DFT results

Q: What does PBEsol (partly with r2SCAN force constants) + T-matrix give for substitutional copper on the silicon site (Cu<sub>Si</sub>) in 3C-silicon carbide (charge -1, 2 unpaired electrons) (remark: not checked against measurements; the defect's scattering is probably a little low; a charged defect's resonance can depend on the cell's size; leaves out scattering by the defect's spin or reorientation; rough, as its electronic state depends on the k-points; sensitive to a small gap between the defect's levels)?
A: The lowest-lying phonon scattering resonance frequency, phase-shift derived, sharp or broad is 2.7 THz.